Calculated properties

compound  symmetry  functional  remark  mixing energy relative to Zn4Al and Zn4Ga in the R-3m structure [meV atom⁻¹]
Zn-Al-Ga compound Zn8AlGa  C2/m  r²SCAN  doubtful: the cell and its end members may not have kept one structure  1.271